Computed values

Cu(100) (clean surface), Si atom (in H8NSi3; bonded to 3 H and N) of reacted trisilylamine (split into H8NSi3 (on Cu) and H (on Cu)), at a coverage of 0.99/nm²
functional: r²SCAN on r²SCAN+rVV10 geometries
remark: other products may be lower
ground-state partial charge on Si from Bader analysis: 2.70 e
Bader charge of Si with the core hole (hole charge included): 1.77 e
Bader electron gain ΔN of the adsorbate in response to core ionization (overestimates the transferred charge): 0.66

(001) SnF4 surface, reaction Sn(CH3COO)2* + F* + CH3COOH(g) → Sn(CH3COO)3* + HF(g) at a top Sn atom (originally bonded to 6 F), simulation cell with a 1.65 nm² cross-section parallel to the surface
functional: ωB97M-V//r²SCAN+rVV10
remark: not checked against measurements
reaction energy of the ligand's uptake: -0.04 eV

amorphous In-Ga-Zn oxide (In:Ga:Zn = 1:3:6), Zn atom (bonded to 4 O; 3.51 Å from the defect) at interstitial H (charge +1; as a hydroxyl; nearest metals Ga at 2.4 Å, Ga at 2.5 Å, Zn at 2.8 Å, In at 3.4 Å and Zn at 3.5 Å)
functional: r²SCAN
remark: not checked against measurements; a learned potential made the glass; without the cell's charged background, about 0.2 eV higher per unit of positive charge; with the core hole its sign may differ
initial-state Zn 1s core-level binding energy shift relative to the Zn average in the defect-free film: -0.19 eV
defect-induced initial-state shift in the Zn 1s binding energy of the same atom: 0.08 eV

rearranged form of amorphous HfO2 with F, then modified (O replaced by 2 F: 5.0 per nm²), recoil ejection of HfF5 from the surface, kick along the outward normal to the group HfF5 as a whole with ligands that it shared with its neighbours, which has 2 Hf-F and 4 F-Hf bonds to the surface and whose Hf lies 1.82 Å below the highest atom, 1.19 nm² cell at 0 K, one trajectory after a recoil of 7.741 eV
functional: r²SCAN molecular dynamics
remark: may be off, as the trajectory didn't conserve energy well; a learned potential made the glass
potential energy change ΔV at 23.04 fs along the trajectory: 1.54 eV
potential energy change ΔV at 53.04 fs along the trajectory: 2.92 eV
potential energy change ΔV at 89.04 fs along the trajectory: 4.47 eV
potential energy change ΔV at 140.04 fs along the trajectory: 5.38 eV
potential energy change ΔV at 212.04 fs along the trajectory: 5.11 eV
potential energy change ΔV at 314.03 fs along the trajectory: 5.41 eV

otherwise H-covered Si(110), band of the Si-H stretch of SiH2 bonded to Ge and Si (2 modes per cell) at the reacting site after the step Si2H6(g) → Si2H5* + H* (at two bonded surface atoms (bare Si and bare Ge)), 1.3 nm² cell
functional: r²SCAN+rVV10
remark: the product may have lower forms
min. harmonic freq. in the band: 2162 cm⁻¹
harmonic wave number of the uppermost mode in the band: 2184 cm⁻¹
band position in the harmonic approximation with the electric vector perpendicular to the surface: 2168 cm⁻¹
harmonic wavenumber for an electric field parallel to the surface: 2174 cm⁻¹

Ni(CO)3* → Ni(CO)2* + CO* on Al-terminated Ni2Al3(10-11)
functional: harmonic transition-state theory on optB88-vdW//rev-vdW-DF2
remark: the same calculation in rev-vdW-DF2 missed its lab check on barriers
common logarithm of the rate constant of the back reaction in s⁻¹ per site, at 300 °C and unit coverages: 4.0

Si-Si bond cleavage at SiH(OH)-SiH2 in the ring SiH(OH)(SiH2)5 by HF2⁻ in aqueous solution (a-Si cluster model), microsolvated by 3 extra waters, 1 mol/L etchant, associative route
functional: ωB97M-V/C-PCM//B3LYP-D4
remark: this method missed its lab check
relative Gibbs energy of the post-reaction complex (25 °C, separated reactants as zero): -96.7 kJ/mol

Mo [Im-3m], free-standing 1.18 nm thick (111) film, 13 atomic layers, with 5.8 Cl atoms/nm² adsorbed in an ordered layer on the top face, 300 K, current along [10-1], by projection on atomic spheres
functional: r²SCAN
relative contribution of atomic layer 12 from the top to the ballistic conductance: 5.2 %
relative contribution of atomic layer 13 from the top to the ballistic conductance: 13.7 %

the reaction Al(Me-amd)(CH3)2* → Al(Me-amd)(CH3)* + CH3* on Al/Cu-terminated η2-CuAl(001) (axes b < c < a), Me-amd: N,N'-dimethylacetamidinate
functional: optB88-vdW//rev-vdW-DF2
remark: the same calculation in rev-vdW-DF2 missed its lab check
activation energy (E_a) relative to the adsorbed reactant state: 0.51 eV
apparent activation barrier, referenced to the gas-phase reactant: -1.61 eV

N2O adsorption on clean Ia-3 Y2O3(111), adsorbed without dissociation, 0.52/nm²
functional: ωB97M-V//r²SCAN+rVV10
adsorption energy (negative if bound): -0.64 eV

(0001)-oriented fluorinated α-Al2O3 with a bridging-F coverage of 15.3 nm⁻², recoil ejection of F from the surface, F on top of the slab, bound to the surface by 2 F-Al bonds, kicked 25° off the outward normal along a random unobstructed azimuth, 1.37 nm² lateral cell, 0 K
functional: PBEsol on r²SCAN geometries
remark: not checked against measurements
neutral F removal energy at frozen geometry: 7.97 eV

Si-site vacancy in the interface region of Al2O3 on a 4H-SiC(0001) substrate, Si-terminated (0001) 4H-SiC/Al2O3 interface 1, site 3.3 Å from it on the 4H-SiC side, bonded to 4 C
functional: HSE06
remark: one site in one model; this method missed its lab check
Hubbard U of the defect level, U_eff, with q = -2 as the middle charge state: 0.50 eV
Hubbard U of the defect level, U_eff, with q = -3 as the middle charge state: 0.54 eV